We ran DFT-PBEsol on the Al4RhRu3 (110) surface (P4/mmm) (4.2 Å thick film) and found that its electron work function is 4.83 eV.
When an atomically thin sheet of Mo2S8SnW (Pm) (layer number N = 1) is calculated with DFT (LDA), the electron work function is 5.88 eV.